First-principles data

Within LDA on r²SCAN+rVV10 geometries, Lu-for-Hf substitution at the (010)-plane 180° ferroelectric domain wall in o-phase (Pca2_1) Hf0.5Zr0.5O2 (with the tetragonal pattern reversed and the polar layers in register, which is locally Pbca, cations ordered in planes that alternate along c, charge -1, defect at (0, 0, 0) of the non-polar parent's cell, one defect per 53 Å² of wall) (remark: not checked against measurements; uncorrected for its images' field, which can attract the wall) is found to have a binding energy to the wall (positive if they attract) of 0.030 eV and a size of its energy difference between the two domains of 0.001 eV.
Within DD-r²SCAN + one-dimensional multiphonon theory with HSE06 coupling, the point defect H_{i} in cubic scandium oxide (space group Ia-3, No. 206) (net spin 1 μB at charge 0 and 0 μB at charge -1) (remark: one charge is never the lowest (negative U); such values missed their lab check badly, and real capture can be far faster) is found to have a direct multiphonon capture cross-section at 300 K (electron capture at charge 0) of 1.2e-24 cm².
Within r2SCAN, an O atom (bonded to 2 Ga and 1 Zn; 3.68 Å from the defect) at interstitial H (charge +1; as a hydroxyl; nearest metals Ga at 2.5 Å, Zn at 2.6 Å, Ga at 3.2 Å, Zn at 3.3 Å and Ga at 3.3 Å) in a-Ga-Zn-O (cation ratio Ga:Zn = 2:1) (remark: such values missed their lab check; a learned potential made the glass; includes a lasting rearrangement of the glass) is found to have a quadrupole coupling C_Q of ¹⁷O of 5.54 MHz and a field-gradient asymmetry η of 0.68.
Within r2SCAN, interstitial O near the a-HfO2/a-InGaZnO4 interface (1.6 Å into the amorphous InGaZnO4 from interface 1, bonded to 1 In + 1 O + 1 Zn at charge 0, bonded to 1 Hf + 1 In + 1 Zn at charge -2) (remark: one site in one model; shallow levels aren't counted; includes a wider rearrangement of the stack) is found to have a stable charge with the Fermi level at the VBM of amorphous InGaZnO4 of 0.00 e and a stable charge with the Fermi level at the CBM of amorphous InGaZnO4 of -2 e.
Within r²SCAN+rVV10, one Mn atom on free-standing pristine monolayer 1H-WSe2, at 4% biaxial tension (at the transition state for passing through) is found to have a deformation energy of the sheet of 2.79 eV.
Within r²SCAN+rVV10, a silicon dangling bond with two silicon back bonds and one oxygen back bond near the interface of lanthanum-doped HfO2 on SiO2/Si(001) (0.4 Å into the Si from interface 4, the lower (001) face of Si against SiO2, total charge 0, reaction: Si• + H2 → Si-H + H) (remark: one path at one site in one model; the same calculation in HSE06 missed its lab check) is found to have a reaction energy from separated reactants to separated products of 0.99 eV.
the reaction Ti(CH3)2Cp2* → Ti(cyclo[CCHCHCHCH])(CH3)2(Cp)* + H* on Si/Ti-terminated Ti5Si3(0001) was studied in harmonic transition-state theory on optB88-vdW//rev-vdW-DF2 (remark: the same calculation in rev-vdW-DF2 missed its lab check on barriers; the program warned about an electronic state; the barrier may be too low, as DFT didn't follow the whole path), where its log10 of the forward rate constant in s⁻¹ (200 °C) equals 8.6, its log10 of the forward rate constant in s⁻¹ (300 °C) equals 9.3, its log10 of the forward rate constant in s⁻¹ (400 °C) equals 9.8 and its log10 of the reaction probability per collision from the gas (300 °C) equals 0.0.
HCOOH* → COOH* + H* on Ru(0001) with 1.3 chd per nm² (1.59 nm² cell, chd: 1,3-cyclohexadiene) was studied in rev-vdW-DF2 (remark: the search may have missed a lower arrangement of the layer), where its C-H distance in the transition state (breaking bond) equals 1.38 Å, its magnitude of the transition state's imaginary frequency (rigid slab) equals 412 cm-1, its net Bader charge on the adsorbate in the transition state equals -0.61 e and its zero-point correction to the forward barrier equals -0.13 eV.